Within optB88-vdW//rev-vdW-DF2, the reaction Ir(C2H4)2(Cp)* → Ir(C2H4)2* + (Cp)* on Ir(211) precovered with 7.7 NH per nm² (supercell area of 1.82 nm²) (remark: the same calculation in rev-vdW-DF2 missed its lab check on clean surfaces' barriers; an adsorbate's ring lies on the surface, and has nearly left its metal) is found to have an E_a from the adsorbed reactant of 0.21 eV.
Within rev-vdW-DF2, the reaction BH2N(C(CH3)(NCH3))(CH3)* → Me-amd* + BH2* on Rh(111) (Me-amd: N,N'-dimethylacetamidinate) (remark: this method missed its lab check; a lower, chelated state may have been missed) is found to have an E_a from the adsorbed reactant of 0.81 eV.
the reaction Ru(Me-amd)2(CO)2* → Ru(Me-amd)(CO)2* + Me-amd* on Ru(0001) precovered with 3.8 NH per nm² (1.59 nm² cell, Me-amd: N,N'-dimethylacetamidinate) was studied in optB88-vdW//rev-vdW-DF2 (remark: the same calculation in rev-vdW-DF2 missed its lab check on clean surfaces' barriers; the barrier may be far too high, as the path may not begin at the reactant's lowest pose; DFT didn't follow the whole path), where its E_a from the adsorbed reactant equals 0.43 eV and its apparent activation energy relative to the gas-phase reactant equals -3.19 eV.
Within optB88-vdW//rev-vdW-DF2, H₂O₂(ads) → OOH(ads) + H(ads) on Mo(110) at a Cl precoverage of 8.9 nm⁻² (supercell area of 1.12 nm²) (remark: the same calculation in rev-vdW-DF2 missed its lab check on clean surfaces' barriers; an adsorbed state may be short-lived; only a state on top of the layer, and a chemisorbed one may have been missed; only an estimate, as no saddle converged; a reactant or product has no intact minimum) is found to have an E_a from the adsorbed reactant of 1.08 eV.